formula	space group	system	functional	remark	energy of substitution [eV]
Cs2Na2TeS	P4mm	Sb substituting for S, 1 in 4	PBE+D3	doubtful: it includes the strain energy of another functional's geometry	3.0
rhombohedral Ge3Si3N8	R3	point defect O_{N} (next to 3 Si), substitution level 1/16	GGA-PBEsol	-	0.4